First-principles data

Zn + Zn system (two neutral atoms in free space), spin treatment: unrestricted, state: lowest found by scalar-relativistic r²SCAN -> number of spin-up minus spin-down electrons with the atoms 2.2 Å apart 0.00, number of spin-up minus spin-down electrons with the atoms 2.4 Å apart 0.00, number of spin-up minus spin-down electrons with the atoms 2.6 Å apart 0.00, number of spin-up minus spin-down electrons with the atoms 2.8 Å apart 0.00
isolated neutral Cr–Ru atom pair, spin treatment: unrestricted, state: lowest found by scalar-relativistic r²SCAN -> number of spin-up minus spin-down electrons with the atoms 0.6 Å apart 4, number of spin-up minus spin-down electrons with the atoms 0.7 Å apart 2, number of spin-up minus spin-down electrons with the atoms 0.8 Å apart 2, number of spin-up minus spin-down electrons with the atoms 0.9 Å apart 2, number of spin-up minus spin-down electrons with the atoms 1 Å apart 2, number of spin-up minus spin-down electrons with the atoms 1.1 Å apart 2
an isolated pair of neutral P and In atoms, lowest electronic state found, spin-unrestricted by scalar-relativistic r²SCAN -> number of spin-up minus spin-down electrons with the atoms 0.25 Å apart 0.00, number of spin-up minus spin-down electrons with the atoms 0.3 Å apart 2, number of spin-up minus spin-down electrons with the atoms 0.35 Å apart 2, number of spin-up minus spin-down electrons with the atoms 0.4 Å apart 2, number of spin-up minus spin-down electrons with the atoms 0.45 Å apart 0.00, number of spin-up minus spin-down electrons with the atoms 0.5 Å apart 0.00
an isolated pair of neutral B and As atoms, lowest electronic state found, spin-unrestricted by scalar-relativistic Hartree-Fock (remark: unlike r2SCAN's) -> number of spin-up minus spin-down electrons with the atoms 0.1 Å apart 2, number of spin-up minus spin-down electrons with the atoms 1.4 Å apart 2, number of spin-up minus spin-down electrons with the atoms 1.5 Å apart 2
an isolated pair of neutral Be and As atoms, lowest electronic state found, spin-unrestricted by scalar-relativistic r²SCAN -> number of spin-up minus spin-down electrons with the atoms 0.1 Å apart 1, number of spin-up minus spin-down electrons with the atoms 0.125 Å apart 1, number of spin-up minus spin-down electrons with the atoms 0.15 Å apart 1, number of spin-up minus spin-down electrons with the atoms 0.2 Å apart 1, number of spin-up minus spin-down electrons with the atoms 0.25 Å apart 1, number of spin-up minus spin-down electrons with the atoms 0.3 Å apart 1
isolated neutral K–Re atom pair, spin treatment: unrestricted, state: lowest found by scalar-relativistic ωB97M-V (remark: unlike r2SCAN's) -> number of spin-up minus spin-down electrons with the atoms 0.9 Å apart 0.00, number of spin-up minus spin-down electrons with the atoms 1.5 Å apart 2, number of spin-up minus spin-down electrons with the atoms 1.6 Å apart 2, number of spin-up minus spin-down electrons with the atoms 1.8 Å apart 2
an isolated pair of neutral Li and Ru atoms, lowest electronic state found, spin-unrestricted by scalar-relativistic r²SCAN -> number of spin-up minus spin-down electrons with the atoms 0.8 Å apart 1, number of spin-up minus spin-down electrons with the atoms 0.9 Å apart 1, number of spin-up minus spin-down electrons with the atoms 1 Å apart 1, number of spin-up minus spin-down electrons with the atoms 1.1 Å apart 1, number of spin-up minus spin-down electrons with the atoms 1.2 Å apart 1, number of spin-up minus spin-down electrons with the atoms 1.3 Å apart 1
isolated neutral Ge–Sn atom pair, spin treatment: unrestricted, state: lowest found by scalar-relativistic r²SCAN (remark: spin-contaminated, so the true ground state's may differ) -> number of spin-up minus spin-down electrons with the atoms 0.4 Å apart 0.00, number of spin-up minus spin-down electrons with the atoms 0.6 Å apart 0.00
isolated neutral V–As atom pair, spin treatment: unrestricted, state: lowest found by scalar-relativistic r²SCAN -> number of spin-up minus spin-down electrons with the atoms 0.25 Å apart 0.00, number of spin-up minus spin-down electrons with the atoms 0.3 Å apart 0.00, number of spin-up minus spin-down electrons with the atoms 0.35 Å apart 0.00, number of spin-up minus spin-down electrons with the atoms 0.4 Å apart 0.00, number of spin-up minus spin-down electrons with the atoms 0.45 Å apart 0.00, number of spin-up minus spin-down electrons with the atoms 0.5 Å apart 0.00
Te + Te system (two neutral atoms in free space), spin treatment: unrestricted, state: lowest found by scalar-relativistic r²SCAN -> number of spin-up minus spin-down electrons with the atoms 1.4 Å apart 2, number of spin-up minus spin-down electrons with the atoms 1.5 Å apart 2, number of spin-up minus spin-down electrons with the atoms 1.6 Å apart 2, number of spin-up minus spin-down electrons with the atoms 1.8 Å apart 2, number of spin-up minus spin-down electrons with the atoms 2 Å apart 2, number of spin-up minus spin-down electrons with the atoms 2.2 Å apart 2
an isolated pair of neutral Ga and As atoms, lowest electronic state found, spin-unrestricted by scalar-relativistic r²SCAN -> number of spin-up minus spin-down electrons with the atoms 0.25 Å apart 2, number of spin-up minus spin-down electrons with the atoms 0.3 Å apart 0.00, number of spin-up minus spin-down electrons with the atoms 0.35 Å apart 0.00, number of spin-up minus spin-down electrons with the atoms 0.4 Å apart 0.00, number of spin-up minus spin-down electrons with the atoms 0.45 Å apart 4, number of spin-up minus spin-down electrons with the atoms 0.5 Å apart 2
isolated neutral Be–Ga atom pair, spin treatment: unrestricted, state: lowest found by scalar-relativistic r²SCAN -> number of spin-up minus spin-down electrons with the atoms 1.4 Å apart 3, number of spin-up minus spin-down electrons with the atoms 1.5 Å apart 3, number of spin-up minus spin-down electrons with the atoms 1.6 Å apart 3, number of spin-up minus spin-down electrons with the atoms 1.8 Å apart 3
isolated neutral Ru–I atom pair, spin treatment: unrestricted, state: lowest found by scalar-relativistic LDA (remark: unlike r2SCAN's) -> number of spin-up minus spin-down electrons with the atoms 0.45 Å apart 1, number of spin-up minus spin-down electrons with the atoms 0.5 Å apart 3, number of spin-up minus spin-down electrons with the atoms 1.6 Å apart 1
isolated neutral In–Ir atom pair, spin treatment: unrestricted, state: lowest found by scalar-relativistic Hartree-Fock (remark: unlike r2SCAN's) -> number of spin-up minus spin-down electrons with the atoms 0.45 Å apart 2, number of spin-up minus spin-down electrons with the atoms 1.6 Å apart 2
isolated neutral S–Ir atom pair, spin treatment: unrestricted, state: lowest found by scalar-relativistic CCSD(T) (remark: unlike r2SCAN's) -> number of spin-up minus spin-down electrons with the atoms 1.8 Å apart 1
isolated neutral Mg–La atom pair, spin treatment: unrestricted, state: lowest found by scalar-relativistic r²SCAN -> number of spin-up minus spin-down electrons with the atoms 0.6 Å apart 3, number of spin-up minus spin-down electrons with the atoms 0.7 Å apart 5, number of spin-up minus spin-down electrons with the atoms 0.8 Å apart 5, number of spin-up minus spin-down electrons with the atoms 0.9 Å apart 5, number of spin-up minus spin-down electrons with the atoms 1 Å apart 5, number of spin-up minus spin-down electrons with the atoms 1.1 Å apart 5
isolated neutral O–Y atom pair, spin treatment: unrestricted, state: lowest found by scalar-relativistic r²SCAN -> number of spin-up minus spin-down electrons with the atoms 1 Å apart 1, number of spin-up minus spin-down electrons with the atoms 1.1 Å apart 1, number of spin-up minus spin-down electrons with the atoms 1.2 Å apart 1, number of spin-up minus spin-down electrons with the atoms 1.3 Å apart 1, number of spin-up minus spin-down electrons with the atoms 1.4 Å apart 1, number of spin-up minus spin-down electrons with the atoms 1.5 Å apart 1
an isolated pair of neutral Li and Nb atoms, lowest electronic state found, spin-unrestricted by scalar-relativistic r²SCAN -> number of spin-up minus spin-down electrons with the atoms 0.35 Å apart 2, number of spin-up minus spin-down electrons with the atoms 0.4 Å apart 2, number of spin-up minus spin-down electrons with the atoms 0.45 Å apart 2, number of spin-up minus spin-down electrons with the atoms 0.5 Å apart 2, number of spin-up minus spin-down electrons with the atoms 0.6 Å apart 0.00, number of spin-up minus spin-down electrons with the atoms 0.7 Å apart 0.00
an isolated pair of neutral Tc and Pb atoms, lowest electronic state found, spin-unrestricted by scalar-relativistic MP2 (remark: less sure, as one determinant describes the pair poorly; unlike r2SCAN's) -> number of spin-up minus spin-down electrons with the atoms 2 Å apart 1
isolated neutral N–Sc atom pair, spin treatment: unrestricted, state: lowest found by scalar-relativistic LDA (remark: unlike r2SCAN's) -> number of spin-up minus spin-down electrons with the atoms 0.4 Å apart 2, number of spin-up minus spin-down electrons with the atoms 0.45 Å apart 2
isolated neutral Sb–Au atom pair, spin treatment: unrestricted, state: lowest found by scalar-relativistic Hartree-Fock (remark: unlike r2SCAN's) -> number of spin-up minus spin-down electrons with the atoms 0.6 Å apart 4
isolated neutral Ne–Ti atom pair, spin treatment: unrestricted, state: lowest found by scalar-relativistic r²SCAN -> number of spin-up minus spin-down electrons with the atoms 0.125 Å apart 2, number of spin-up minus spin-down electrons with the atoms 0.15 Å apart 2, number of spin-up minus spin-down electrons with the atoms 0.25 Å apart 0.00, number of spin-up minus spin-down electrons with the atoms 0.3 Å apart 0.00, number of spin-up minus spin-down electrons with the atoms 0.35 Å apart 0.00, number of spin-up minus spin-down electrons with the atoms 0.4 Å apart 0.00
isolated neutral Mn–Nb atom pair, spin treatment: unrestricted, state: lowest found by scalar-relativistic ωB97M-V (remark: unlike r2SCAN's) -> number of spin-up minus spin-down electrons with the atoms 0.4 Å apart 0.00
isolated neutral Re–Bi atom pair, spin treatment: unrestricted, state: lowest found by scalar-relativistic PBE0 (remark: unlike r2SCAN's) -> number of spin-up minus spin-down electrons with the atoms 0.45 Å apart 2, number of spin-up minus spin-down electrons with the atoms 1.8 Å apart 2